r²SCAN predicts that the (010) face of VMoGe4 [P2_1/m] (5.2 Å thin film) has a calculated electronic band gap of 0.00 eV.